Simulation summary

crystal; space group; theory; remark; energy of mixing from Mg3TeO6 and Mg3SeO6 in the R-3 structure [meV/atom]
Mg6TeSeO12; R-3; AM05; doubtful: it includes the strain energy of another functional's geometry; 8.697